DFT results

crystal  system  functional  remark  energy change on moving the solute from a substitutional site in bulk Rh to the segregation site [eV]
Ti at the coincidence interface of Rh(111) with Ti(0001)  substituting on the most open Rh site, one solute atom per 1.00 nm², matched at 16:13 surface cells, rotated by 13.9°, Ti strained by 1.6% and 1.6%  r²SCAN  not checked against measurements; an idealized interface, with no sites tried inside the Ti  1.55
Rh(111)/Si-terminated 3C-SiC(111) coincidence interface containing Ni  substituting on the most compressed Rh site, one solute atom per 0.75 nm², matched at 4:3 surface cells, rotated by 30°, SiC strained by 0.7% and 0.7%  r²SCAN  not checked against measurements; an idealized interface, with no sites tried inside the SiC  -0.11